Formula, Space group, Method, Result
Ag2CuPuCl8, #2, r2SCAN+rVV10 shifted to the HSE06 gap, refractive index at long wavelengths 2.39; electronic permittivity 5.70; refractive index at 589 nm 1.95; birefringence at long wavelengths 0.644; birefringence at 589 nm 1.397; onset of direct absorption at 1 per μm 1.43 eV
TlBiMnF6, P-31c, r2SCAN+U shifted to the HSE06 gap, refractive index at long wavelengths 1.64; electronic permittivity 2.69; refractive index at 589 nm 1.67; birefringence at long wavelengths 0.039; birefringence at 589 nm 0.041; Abbe number 32
antimony thiophosphate, #2, r2SCAN+rVV10 shifted to the HSE06 gap, refractive index at long wavelengths 2.52; electronic permittivity 6.37; refractive index at 589 nm 2.72; birefringence at long wavelengths 0.185; birefringence at 589 nm 0.250; onset of direct absorption at 1 per μm 2.88 eV
Ag2PbSeS, I4cm, r2SCAN shifted to the HSE06 gap + SOC, refractive index at long wavelengths 3.60; electronic permittivity 12.9; refractive index at 589 nm 4.09; birefringence at long wavelengths 0.658; birefringence at 589 nm 0.457; onset of direct absorption at 1 per μm 0.83 eV
NaFeS2, #12, r2SCAN+rVV10 shifted to the HSE06 gap, refractive index at long wavelengths 2.36; electronic permittivity 5.58; refractive index at 589 nm 2.63; birefringence at long wavelengths 0.332; birefringence at 589 nm 0.445; onset of direct absorption at 1 per μm 2.66 eV
Ba5SnBi2, #62, r2SCAN+rVV10 shifted to the HSE06 gap, refractive index at long wavelengths 3.68; electronic permittivity 13.5; refractive index at 589 nm 3.18; birefringence at long wavelengths 0.206; birefringence at 589 nm 0.615; onset of direct absorption at 1 per μm 0.84 eV
FeGa2Se4, #111, r2SCAN shifted to the HSE06 gap, refractive index at long wavelengths 2.58; electronic permittivity 6.65; refractive index at 589 nm 2.92; birefringence at long wavelengths 0.069; birefringence at 589 nm 0.056; onset of direct absorption at 1 per μm 2.16 eV
TlMgSbCl6, #149, r2SCAN+rVV10 shifted to the HSE06 gap, refractive index at long wavelengths 1.96; electronic permittivity 3.85; refractive index at 589 nm 2.04; birefringence at long wavelengths 0.017; birefringence at 589 nm 0.016; Abbe number 16
K3Sb(NO3)3F3, Cmc21, r2SCAN shifted to the HSE06 gap, refractive index at long wavelengths 1.58; electronic permittivity 2.50; refractive index at 589 nm 1.60; birefringence at long wavelengths 0.093; birefringence at 589 nm 0.099; Abbe number 42
Cs2ReI6, #225, r2SCAN+rVV10 shifted to the HSE06 gap, refractive index at long wavelengths 2.22; electronic permittivity 4.94; refractive index at 589 nm 2.53; onset of direct absorption at 1 per μm 2.36 eV; computed onset above band gap 0.31 eV; onset of direct absorption at 10 per μm 2.53 eV
Rb4LiNp3O12, #229, r2SCAN shifted to the HSE06 gap, refractive index at long wavelengths 1.98; electronic permittivity 3.91; refractive index at 589 nm 2.03; Abbe number 24; onset of direct absorption at 1 per μm 4.16 eV; computed onset above band gap 1.24 eV
Cs3Re3S4I4, Fm-3m, r2SCAN+rVV10 shifted to the HSE06 gap, refractive index at long wavelengths 2.26; electronic permittivity 5.09; refractive index at 589 nm 2.39; Abbe number 11; onset of direct absorption at 1 per μm 3.46 eV; computed onset above band gap 0.18 eV
InIBr2, #2, r2SCAN+rVV10 shifted to the HSE06 gap, refractive index at long wavelengths 2.09; electronic permittivity 4.36; refractive index at 589 nm 2.18; birefringence at long wavelengths 0.083; birefringence at 589 nm 0.105; Abbe number 15
HfTaVO6, #102, r2SCAN+U shifted to the HSE06 gap, refractive index at long wavelengths 2.12; electronic permittivity 4.51; refractive index at 589 nm 2.18; birefringence at long wavelengths 0.087; birefringence at 589 nm 0.089; Abbe number 27
K3OCl, #62, r2SCAN+rVV10 shifted to the HSE06 gap, refractive index at long wavelengths 1.61; electronic permittivity 2.58; refractive index at 589 nm 1.67; birefringence at long wavelengths 0.003; birefringence at 589 nm 0.004; onset of direct absorption at 1 per μm 2.46 eV
Cr(SO4)F, #2, r2SCAN+U shifted to the HSE06 gap, refractive index at long wavelengths 1.72; electronic permittivity 2.97; refractive index at 589 nm 1.75; birefringence at long wavelengths 0.052; birefringence at 589 nm 0.061; Abbe number 41